Calculated properties

Task: estimate the DLPNO-CCSD(T)/CBS//B3LYP-D4 plus ωB97M-V/SMD solvation result for the reaction SiH(SiH3)F-SiH3 + OH⁻ (Si-Si cleavage, aqueous, Si cluster model) (extra explicit waters: 3, etchant: 1 M, mechanism: associative) (remark: this method missed its lab check).
Answer: free energy of the pre-reaction complex with respect to the isolated reactants at 25 °C 42.2 kJ mol⁻¹, ΔG for forming the first intermediate, an adduct, from the separate reactants at 25 °C -10.7 kJ mol⁻¹, ΔG‡ of TS2 (Si–Si scission, 25 °C) measured from the separated reactants 12.1 kJ mol⁻¹, ΔG(separated reactants → Int2) at 25 °C, with the bond cleaved and a new substituent on the central atom 1.4 kJ mol⁻¹ and G_rel of the product complex (25 °C, reference: infinitely separated reactants) -112.0 kJ mol⁻¹

Q: What does PBEsol give for interstitial Sn in monoclinic zirconium dioxide (at the global minimum of its migration energy profile) (remark: not checked against measurements)?
A: The relaxation volume (charge state +4, electron reservoir at the VBM) is 13.5 Å3 and the relaxation volume in charge state +4 with the Fermi level at the conduction band minimum is 17.3 Å3.

Q: What does r²SCAN give for a defect pair of Cl incorporated on the O sublattice and the O self-interstitial in corundum (aluminum oxide) (charge state -1)?
A: The QTAIM charge of a single O atom 0.2 Å away from the defect centre is -1.66 e, the QTAIM charge of a single Al atom 1.6 Å away from the defect centre is 2.50 e, the QTAIM charge of a single Al atom 1.8 Å away from the defect centre is 2.50 e, the QTAIM charge of a single O atom 2.0 Å away from the defect centre is -1.66 e, the QTAIM charge of a single Al atom 2.0 Å away from the defect centre is 2.52 e and the QTAIM charge of a single Al atom 2.1 Å away from the defect centre is 2.51 e.

Q: What does harmonic transition-state theory on RPBE//rev-vdW-DF2 give for CHNH* → CH* + NH* on Co/Si-terminated CoSi(100)?
A: The base-10 logarithm of the forward reaction rate constant in s⁻¹ at 200 °C is -1.3, the base-10 logarithm of the forward reaction rate constant in s⁻¹ at 300 °C is 1.2, the base-10 logarithm of the forward reaction rate constant in s⁻¹ at 400 °C is 3.0 and the log10 of the reverse reaction rate per site in s⁻¹ at unit coverages and 300 °C is 3.5.

Task: estimate the ωB97M-V//ωB97X-D3(BJ) result for gaseous (CH3)3CNNH2 (remark: not checked against measurements).
Answer: adiabatic electron affinity EA_ad 0.02 eV

Q: What does LAK on r2SCAN geometries give for an O atom (bonded to 3 Ga at 1.83 to 1.95 Å) (the lower in coupling of 2 such) in amorphous Ga2O3 (a-Ga2O3) (defect-free, melt-quenched sample 1) (remark: such values missed their lab check; a learned potential made the glass)?
A: The ¹⁷O quadrupole coupling constant (C_Q) is -4.47 MHz.

Task: estimate the DD-r2SCAN result for interstitial H next to interstitial O in InGaZnO4 (P2/m) (with its cations ordered, net spin 0 μB at charge +1 and 1 μB at charge 0, in a metastable form at charge +1) (remark: a lower electronic state was found; one charge is never the lowest (negative U); one vibration describes it poorly; from an extrapolated curve; such values missed their lab check).
Answer: Huang–Rhys factor in charge state 0, starting from the geometry of charge state +1 150

Q: What does LDA give for rutile-type TiO2 ((100) film strained 50% of the way to the lattice of SnO2, space group Pnn2, the ideal rutile cell's axes) (remark: not checked against measurements)?
A: The lattice parameter a is 4.403 angstrom, the cell length b is 4.638 angstrom, the c-axis lattice constant is 3.055 angstrom and the Vf.u. is 31.20 Å3.

Q: What does r2SCAN+rVV10//rev-vdW-DF2 give for an adlayer of iPr-amd on Co/Si-terminated CoSi2(110) (1.62 nm² cell, iPr-amd: N,N'-diisopropylacetamidinate) (remark: not checked against measurements; a forced packing, past saturation)?
A: The ΔEf per adsorbate at θ = 2.5 nm⁻² (ref. CH4(g), NH3(g), H2(g)) is 7.00 eV.

Task: estimate the rev-vdW-DF2 result for the bond scission of adsorbed NH2N that gives NHN* and H* on ruthenium (10-15) (remark: not checked against measurements).
Answer: ΔEr (each adsorbed species calculated separately) -0.84 eV

Q: What does r2SCAN+SOC give for CaIrIn4 (Pmma) (crystal structure from r²SCAN, cell edges b, c, a in order of increasing length)?
A: The ⟨vF⟩ is 7.16 ×10⁵ m/s.

Q: What does r2SCAN+rVV10 give for the reaction [C2H3O2]* + HfCpCl3 → Cl* + [C2H3O2]Hf(C5H5)Cl2* (HfCpCl3 = trichloro(cyclopentadienyl)hafnium) at a full inhibitor layer of acetic acid (bound by AcOH → C2H3O2* + ½ H2; 7.4 per nm²), less one molecule per cell, on bare tungsten(110) (1.48 nm² periodic slab model) (remark: an unconfirmed saddle)?
A: The Bader charge on the reacting W atom in the transition state is 0.32 e, the Bader charge on the reacting O atom in the transition state is -1.27 e, the Bader charge on the reacting Hf atom in the transition state is 2.42 e and the Bader charge on the reacting Cl atom in the transition state is -0.65 e.